First-principles data

HSE06 predicts that Sn on Ga's site with added F near the interface of amorphous SiO<sub>2</sub> on amorphous InGaZnO<sub>4</sub> (model 2) (6.3 Å into the amorphous InGaZnO4 from interface 1) (remark: one site in one model; shallow levels aren't counted; includes a wider rearrangement of the stack) has a stable charge state across the a-InGaZnO<sub>4</sub> band gap of 0.00 e.
HISS gives In substituting for Al near the a-Al<sub>2</sub>O<sub>3</sub>/a-InGaZnO<sub>4</sub> interface (0.8 Å into the amorphous Al2O3 from interface 1, at a site bonded to 4 O) (remark: one site in one model; shallow levels aren't counted) a stable charge state across the a-InGaZnO<sub>4</sub> band gap of 0.00 e.